At the TASK level, arsenopyrite iron sulfarsenide (at 3 GPa) shows a calculated smallest direct gap of 1.054 eV. Measurements on FeAsS (P21/c) at ambient pressure find a band gap of 0.78 eV.
At the PET-MAD-S 1.6 (machine-learned potential) level, Na2CdSbH (P4/mmm) shows a mean atomic volume of 19 Å³ per atom.
According to DFT-PBEsol, CoPS (cobalt phosphosulfide) (Pmn2_1) (-1% uniaxial strain along [100]) has a total energy per atom referenced to zero strain of 1.004 meV atom⁻¹ and an axial stress under uniaxial loading (tensile positive) of -2.465 GPa.
According to DFT-r2SCAN, SrCu3S4 (Cmmm) has an E_f of -0.7 eV/atom.
According to DFT-PBEsol, ordered Mg0.5Hg0.5Se (I-42d) (+2% uniaxial strain along [001], other dimensions held) (remark: without LO-TO splitting) has a highest phonon wavenumber at q = 0 (without LO–TO splitting) of 277 1/cm.
According to MACE-MPA-0 (machine-learned potential), NiTeSe (Pmn2_1) (remark: without LO-TO splitting) has a highest phonon wavenumber at q = 0 (without LO–TO splitting) of 187 1/cm.
According to PBEsol+DMFT, TiTa (P21/m) has a largest long-lived d-shell local moment in the paramagnetic state of 0.218 μB, a maximum instantaneous local moment of a d shell of 1.639 μB and a quasiparticle mass enhancement 1/Z of 1.140.
According to EAM (force field), CuAl4 (R-3m) has a lowest optical phonon frequency at Γ (imaginary shown as negative) of 72.30 1/cm.
At the DFT-PBEsol level, Mg2CdHgZnS5 (Cm) shows an electron effective mass m* of 0.18 m0.
According to HSE12s, SrPdAuAg (I-4m2) has a DOS near E_F (about ±0.2 eV) of 0.231 states/eV per atom and a Fermi-surface average of v_F of 9.758 10⁵ m/s.
According to PET-OMat-S (machine-learned potential), TaRhZn2 (P4mm) (remark: without LO-TO splitting) has a highest phonon wavenumber at q = 0 (without LO–TO splitting) of 189 1/cm.
According to LAK, NiPdIn4 (P4/mmm) has a DOS near E_F (about ±0.2 eV) of 0.443 states/eV per atom.